Simulation summary

Calculations on MgSiP2O8 [Amm2] with HSE06@PBE yield a theoretical energy gap of 5.60 eV.
Calculations on Ge5Si3 [Cm] (+3% biaxial strain in the (001) plane, other dimensions held) with GFN1-xTB (tight binding) yield a theoretical Eg^dir of 0.289 eV.